Relaxed structures from a DFT study of Si2H6 adsorbed on Si-terminated NiSi2(111) precovered with 1.7 PF3 per nm²

They can include metastable forms and reference structures, such as a clean host or a free molecule. Learned potentials proposed many of the starting structures, and made any amorphous part.

A slab (F6H6Ni36P2Si74), relaxed in rev-vdW-DF2 with the first 54 atoms held:
124
Lattice="11.5344 0 0 -5.7672 9.9891 0 0 0 30" pbc="T T F"
Si 0 2.22 6
Si 3.845 2.22 6
Si 7.69 2.22 6
Si -1.922 5.55 6
Si 1.922 5.55 6
Si 5.767 5.55 6
Si -3.845 8.879 6
Si 0 8.879 6
Si 3.845 8.879 6
Ni 1.922 1.11 6.785
Ni 5.767 1.11 6.785
Ni 9.612 1.11 6.785
Ni 0 4.44 6.785
Ni 3.845 4.44 6.785
Ni 7.69 4.44 6.785
Ni -1.922 7.769 6.785
Ni 1.922 7.769 6.785
Ni 5.767 7.769 6.785
Si 0 0 7.57
Si 3.845 0 7.57
Si 7.69 0 7.57
Si -1.922 3.33 7.57
Si 1.922 3.33 7.57
Si 5.767 3.33 7.57
Si -3.845 6.659 7.57
Si 0 6.659 7.57
Si 3.845 6.659 7.57
Si 1.922 1.11 9.139
Si 5.767 1.11 9.139
Si 9.612 1.11 9.139
Si 0 4.44 9.139
Si 3.845 4.44 9.139
Si 7.69 4.44 9.139
Si -1.922 7.769 9.139
Si 1.922 7.769 9.139
Si 5.767 7.769 9.139
Ni 0 0 9.924
Ni 3.845 0 9.924
Ni 7.69 0 9.924
Ni -1.922 3.33 9.924
Ni 1.922 3.33 9.924
Ni 5.767 3.33 9.924
Ni -3.845 6.659 9.924
Ni 0 6.659 9.924
Ni 3.845 6.659 9.924
Si 0 2.22 10.709
Si 3.845 2.22 10.709
Si 7.69 2.22 10.709
Si -1.922 5.55 10.709
Si 1.922 5.55 10.709
Si 5.767 5.55 10.709
Si -3.845 8.879 10.709
Si 0 8.879 10.709
Si 3.845 8.879 10.709
Si -1.89 3.312 12.274
Si 1.954 3.311 12.272
Si 5.797 3.312 12.278
Si -3.811 6.64 12.273
Si 0.032 6.64 12.276
Si 3.877 6.64 12.273
Si -5.735 9.971 12.276
Si -1.889 9.969 12.273
Si 1.954 9.969 12.273
Ni 0.035 2.205 13.057
Ni 3.874 2.197 13.065
Ni 7.725 2.199 13.061
Ni -1.889 5.528 13.065
Ni 1.961 5.527 13.065
Ni 5.802 5.534 13.064
Ni -3.806 8.856 13.055
Ni 0.035 8.86 13.064
Ni 3.875 8.856 13.057
Si 9.654 1.085 13.845
Si 5.804 7.756 13.849
Si 1.951 1.083 13.851
Si 5.803 1.088 13.853
Si 0.038 4.423 13.854
Si 3.884 4.417 13.858
Si 7.726 4.418 13.854
Si -1.882 7.745 13.852
Si 1.956 7.745 13.853
Si 0.052 2.228 15.438
Si 3.855 2.167 15.445
Si 7.778 2.169 15.442
Si 5.819 5.567 15.445
Si -3.756 8.826 15.435
Si 3.864 8.83 15.438
Si 0.056 8.861 15.449
Si -1.881 5.512 15.451
Si 1.99 5.509 15.45
Ni 1.954 1.066 16.162
Ni 5.818 1.087 16.157
Ni 9.679 1.071 16.152
Ni 0.054 4.417 16.164
Ni 3.908 4.402 16.166
Ni 7.734 4.406 16.159
Ni -1.857 7.733 16.162
Ni 1.971 7.732 16.163
Ni 5.82 7.762 16.159
Si 5.822 3.297 16.805
Si -5.717 9.959 16.812
Si -1.876 3.293 16.93
Si 1.978 3.293 16.939
Si -3.8 6.63 16.935
Si 0.057 6.627 16.857
Si 3.905 6.627 16.936
Si -1.874 9.965 16.925
Si 1.976 9.965 16.93
P 5.886 3.237 19.149
P 11.448 0.007 19.16
H -1.997 5.567 19.247
H 0.249 8.73 19.26
F 7.119 2.532 19.818
F 4.413 9.352 19.822
F -0.087 1.406 19.871
F 4.718 2.508 19.904
F 5.9 4.599 19.93
F -4.728 9.277 19.986
H 0.211 5.202 20.206
Si -1.064 5.97 20.345
H -1.942 9.037 20.266
Si -0.654 8.285 20.367
H -1.699 5.597 21.649
H -0.003 8.643 21.666

A slab (F6H6Ni36P2Si74), relaxed in rev-vdW-DF2 with the first 54 atoms held:
124
Lattice="11.5344 0 0 -5.7672 9.9891 0 0 0 30" pbc="T T F"
Si 0 2.22 6
Si 3.845 2.22 6
Si 7.69 2.22 6
Si -1.922 5.55 6
Si 1.922 5.55 6
Si 5.767 5.55 6
Si -3.845 8.879 6
Si 0 8.879 6
Si 3.845 8.879 6
Ni 1.922 1.11 6.785
Ni 5.767 1.11 6.785
Ni 9.612 1.11 6.785
Ni 0 4.44 6.785
Ni 3.845 4.44 6.785
Ni 7.69 4.44 6.785
Ni -1.922 7.769 6.785
Ni 1.922 7.769 6.785
Ni 5.767 7.769 6.785
Si 0 0 7.57
Si 3.845 0 7.57
Si 7.69 0 7.57
Si -1.922 3.33 7.57
Si 1.922 3.33 7.57
Si 5.767 3.33 7.57
Si -3.845 6.659 7.57
Si 0 6.659 7.57
Si 3.845 6.659 7.57
Si 1.922 1.11 9.139
Si 5.767 1.11 9.139
Si 9.612 1.11 9.139
Si 0 4.44 9.139
Si 3.845 4.44 9.139
Si 7.69 4.44 9.139
Si -1.922 7.769 9.139
Si 1.922 7.769 9.139
Si 5.767 7.769 9.139
Ni 0 0 9.924
Ni 3.845 0 9.924
Ni 7.69 0 9.924
Ni -1.922 3.33 9.924
Ni 1.922 3.33 9.924
Ni 5.767 3.33 9.924
Ni -3.845 6.659 9.924
Ni 0 6.659 9.924
Ni 3.845 6.659 9.924
Si 0 2.22 10.709
Si 3.845 2.22 10.709
Si 7.69 2.22 10.709
Si -1.922 5.55 10.709
Si 1.922 5.55 10.709
Si 5.767 5.55 10.709
Si -3.845 8.879 10.709
Si 0 8.879 10.709
Si 3.845 8.879 10.709
Si -1.89 3.312 12.274
Si 1.955 3.311 12.272
Si 5.797 3.312 12.278
Si -3.81 6.64 12.273
Si 0.033 6.64 12.276
Si 3.878 6.64 12.273
Si -5.735 9.971 12.276
Si -1.889 9.969 12.273
Si 1.954 9.969 12.273
Ni 0.035 2.205 13.057
Ni 3.875 2.197 13.065
Ni 7.725 2.199 13.061
Ni -1.889 5.528 13.065
Ni 1.962 5.527 13.064
Ni 5.803 5.534 13.065
Ni -3.806 8.857 13.056
Ni 0.035 8.861 13.065
Ni 3.875 8.856 13.056
Si 9.654 1.085 13.844
Si 5.804 7.756 13.849
Si 1.952 1.084 13.851
Si 5.804 1.089 13.853
Si 0.038 4.423 13.854
Si 3.884 4.417 13.858
Si 7.727 4.418 13.854
Si -1.881 7.746 13.852
Si 1.956 7.745 13.853
Si 0.053 2.228 15.438
Si 3.856 2.167 15.445
Si 7.779 2.169 15.441
Si 1.99 5.51 15.45
Si 5.82 5.567 15.446
Si -3.755 8.826 15.436
Si 3.865 8.83 15.438
Si 0.057 8.861 15.449
Si -1.88 5.512 15.451
Ni 1.956 1.066 16.162
Ni 5.819 1.087 16.158
Ni 9.681 1.071 16.152
Ni 0.055 4.417 16.164
Ni 3.909 4.402 16.166
Ni 7.736 4.406 16.159
Ni -1.856 7.734 16.163
Ni 1.972 7.732 16.163
Ni 5.821 7.762 16.16
Si 5.823 3.298 16.805
Si -5.716 9.96 16.812
Si -1.875 3.294 16.93
Si 1.979 3.294 16.938
Si -3.798 6.63 16.935
Si 0.058 6.628 16.857
Si 3.905 6.628 16.936
Si -1.872 9.966 16.926
Si 1.977 9.965 16.93
P 5.877 3.251 19.149
P 11.458 0.01 19.16
H -1.966 5.552 19.253
H 0.271 8.727 19.262
F 7.102 2.543 19.829
F 4.432 9.343 19.83
F -0.088 1.411 19.869
F 4.701 2.532 19.902
F 5.894 4.618 19.92
F -4.707 9.293 19.982
H 0.256 5.193 20.185
Si -1.021 5.954 20.341
H -1.917 9.016 20.28
Si -0.624 8.271 20.371
H -1.639 5.573 21.651
H 0.033 8.627 21.669

A slab (F6H6Ni36P2Si74), relaxed in rev-vdW-DF2 with the first 54 atoms held:
124
Lattice="11.5344 0 0 -5.7672 9.9891 0 0 0 30" pbc="T T F"
Si 0 2.22 6
Si 3.845 2.22 6
Si 7.69 2.22 6
Si -1.922 5.55 6
Si 1.922 5.55 6
Si 5.767 5.55 6
Si -3.845 8.879 6
Si 0 8.879 6
Si 3.845 8.879 6
Ni 1.922 1.11 6.785
Ni 5.767 1.11 6.785
Ni 9.612 1.11 6.785
Ni 0 4.44 6.785
Ni 3.845 4.44 6.785
Ni 7.69 4.44 6.785
Ni -1.922 7.769 6.785
Ni 1.922 7.769 6.785
Ni 5.767 7.769 6.785
Si 0 0 7.57
Si 3.845 0 7.57
Si 7.69 0 7.57
Si -1.922 3.33 7.57
Si 1.922 3.33 7.57
Si 5.767 3.33 7.57
Si -3.845 6.659 7.57
Si 0 6.659 7.57
Si 3.845 6.659 7.57
Si 1.922 1.11 9.139
Si 5.767 1.11 9.139
Si 9.612 1.11 9.139
Si 0 4.44 9.139
Si 3.845 4.44 9.139
Si 7.69 4.44 9.139
Si -1.922 7.769 9.139
Si 1.922 7.769 9.139
Si 5.767 7.769 9.139
Ni 0 0 9.924
Ni 3.845 0 9.924
Ni 7.69 0 9.924
Ni -1.922 3.33 9.924
Ni 1.922 3.33 9.924
Ni 5.767 3.33 9.924
Ni -3.845 6.659 9.924
Ni 0 6.659 9.924
Ni 3.845 6.659 9.924
Si 0 2.22 10.709
Si 3.845 2.22 10.709
Si 7.69 2.22 10.709
Si -1.922 5.55 10.709
Si 1.922 5.55 10.709
Si 5.767 5.55 10.709
Si -3.845 8.879 10.709
Si 0 8.879 10.709
Si 3.845 8.879 10.709
Si -1.89 3.311 12.276
Si 1.956 3.311 12.274
Si 5.799 3.309 12.273
Si -3.811 6.64 12.273
Si 0.033 6.641 12.273
Si 3.879 6.642 12.278
Si -5.734 9.971 12.272
Si -1.892 9.97 12.276
Si 1.954 9.969 12.273
Ni 0.039 2.198 13.057
Ni 3.878 2.201 13.065
Ni 7.72 2.196 13.056
Ni -1.886 5.535 13.057
Ni 1.957 5.529 13.063
Ni 5.806 5.526 13.063
Ni -3.815 8.856 13.065
Ni 0.035 8.858 13.063
Ni 3.881 8.864 13.064
Si 0.033 4.415 13.845
Si 7.735 4.414 13.848
Si 1.962 1.085 13.851
Si 5.8 1.087 13.854
Si 9.65 1.097 13.851
Si 3.883 4.418 13.854
Si 1.96 7.749 13.853
Si 5.803 7.745 13.858
Si -1.887 7.752 13.853
Si 0.088 2.17 15.438
Si 7.706 2.168 15.435
Si 1.941 5.498 15.444
Si 5.864 5.494 15.443
Si -1.866 5.556 15.438
Si -3.807 8.84 15.449
Si 0.063 8.839 15.45
Si 3.9 8.896 15.445
Si 3.899 2.202 15.451
Ni 1.984 1.072 16.16
Ni 5.812 1.071 16.166
Ni 9.667 1.103 16.162
Ni 0.041 4.399 16.153
Ni 3.903 4.416 16.159
Ni 7.766 4.397 16.159
Ni -1.872 7.745 16.163
Ni 1.985 7.736 16.157
Ni 5.811 7.731 16.167
Si -1.866 3.3 16.812
Si 3.898 6.627 16.805
Si 1.976 3.306 16.931
Si 5.827 3.304 16.935
Si -3.796 6.622 16.932
Si 0.057 6.625 16.932
Si -5.72 9.957 16.936
Si -1.873 9.955 16.856
Si 1.984 9.959 16.927
P 3.781 6.606 19.149
P -1.777 3.392 19.161
H 3.976 2.245 19.26
H -0.145 8.716 19.255
F -1.706 4.81 19.83
F 2.547 5.893 19.808
F -0.566 2.694 19.875
F 4.946 5.913 19.942
F 3.728 7.984 19.9
F 8.57 2.772 19.98
H 2.559 0.487 20.175
H 6.956 0.48 20.284
Si 3.852 1.218 20.341
Si -0.099 9.714 20.369
H 3.82 1.936 21.656
H -0.117 8.962 21.663

A slab (F6H6Ni36P2Si74), relaxed in rev-vdW-DF2 with the first 54 atoms held:
124
Lattice="11.5344 0 0 -5.7672 9.9891 0 0 0 30" pbc="T T F"
Si 0 2.22 6
Si 3.845 2.22 6
Si 7.69 2.22 6
Si -1.922 5.55 6
Si 1.922 5.55 6
Si 5.767 5.55 6
Si -3.845 8.879 6
Si 0 8.879 6
Si 3.845 8.879 6
Ni 1.922 1.11 6.785
Ni 5.767 1.11 6.785
Ni 9.612 1.11 6.785
Ni 0 4.44 6.785
Ni 3.845 4.44 6.785
Ni 7.69 4.44 6.785
Ni -1.922 7.769 6.785
Ni 1.922 7.769 6.785
Ni 5.767 7.769 6.785
Si 0 0 7.57
Si 3.845 0 7.57
Si 7.69 0 7.57
Si -1.922 3.33 7.57
Si 1.922 3.33 7.57
Si 5.767 3.33 7.57
Si -3.845 6.659 7.57
Si 0 6.659 7.57
Si 3.845 6.659 7.57
Si 1.922 1.11 9.139
Si 5.767 1.11 9.139
Si 9.612 1.11 9.139
Si 0 4.44 9.139
Si 3.845 4.44 9.139
Si 7.69 4.44 9.139
Si -1.922 7.769 9.139
Si 1.922 7.769 9.139
Si 5.767 7.769 9.139
Ni 0 0 9.924
Ni 3.845 0 9.924
Ni 7.69 0 9.924
Ni -1.922 3.33 9.924
Ni 1.922 3.33 9.924
Ni 5.767 3.33 9.924
Ni -3.845 6.659 9.924
Ni 0 6.659 9.924
Ni 3.845 6.659 9.924
Si 0 2.22 10.709
Si 3.845 2.22 10.709
Si 7.69 2.22 10.709
Si -1.922 5.55 10.709
Si 1.922 5.55 10.709
Si 5.767 5.55 10.709
Si -3.845 8.879 10.709
Si 0 8.879 10.709
Si 3.845 8.879 10.709
Si -1.89 3.309 12.273
Si 1.956 3.31 12.274
Si 5.799 3.313 12.276
Si -3.811 6.64 12.273
Si 0.032 6.641 12.276
Si 3.877 6.639 12.272
Si -5.735 9.968 12.278
Si -1.888 9.972 12.273
Si 1.955 9.971 12.273
Ni 0.035 2.2 13.063
Ni 3.878 2.2 13.065
Ni 7.726 2.2 13.063
Ni -1.891 5.525 13.056
Ni 1.961 5.526 13.057
Ni 5.802 5.535 13.065
Ni -3.805 8.857 13.063
Ni 0.036 8.865 13.056
Ni 3.876 8.855 13.064
Si 0.038 4.423 13.845
Si -1.877 7.742 13.849
Si 1.961 1.087 13.854
Si 5.804 1.093 13.854
Si 9.649 1.087 13.853
Si 3.887 4.417 13.851
Si 7.722 4.417 13.853
Si 1.952 7.742 13.851
Si 5.806 7.75 13.858
Si 0.055 2.229 15.444
Si 7.756 2.185 15.45
Si -1.9 5.497 15.438
Si 2.01 5.497 15.439
Si 5.821 5.536 15.449
Si -3.748 8.823 15.444
Si 3.858 8.822 15.445
Si 0.054 8.89 15.435
Si 3.888 2.181 15.451
Ni 1.972 1.071 16.159
Ni 5.824 1.09 16.166
Ni 9.672 1.072 16.157
Ni 0.056 4.424 16.153
Ni 3.908 4.405 16.161
Ni 7.736 4.408 16.163
Ni -1.847 7.724 16.159
Ni 1.956 7.725 16.162
Ni 5.823 7.75 16.167
Si 0.055 6.625 16.812
Si -5.712 9.959 16.805
Si -1.863 3.297 16.933
Si 1.97 3.295 16.931
Si 5.822 3.304 16.856
Si -3.787 6.636 16.932
Si 3.897 6.634 16.936
Si -1.87 9.95 16.934
Si 1.98 9.951 16.928
P 0.027 0.078 19.149
P 0.025 6.497 19.161
H 3.886 2.081 19.254
H 7.753 2.428 19.258
F 0.033 1.5 19.811
F -1.167 5.726 19.831
F 1.236 5.796 19.871
F -4.553 9.401 19.933
F 4.579 9.422 19.906
F -0.03 7.834 19.983
H 4.689 4.186 20.182
H 6.911 0.391 20.282
Si 4.707 2.699 20.341
Si 6.913 1.883 20.37
H 7.551 2.276 21.666
H 4.069 2.358 21.652
